DFT results

According to r²SCAN, NiRu2PtAl4 in R-3m, rhombohedral has a Ni 3d orbital occupancy per atom of 8.9, an occupied Ni 3d band center relative to the Fermi level of -2.77 eV, a Ru 4d orbital occupancy per atom of 7.8, an occupied Ru 4d band center relative to the Fermi level of -2.96 eV, a Pt 5d orbital occupancy per atom of 9.0 and an occupied Pt 5d band center relative to the Fermi level of -5.11 eV.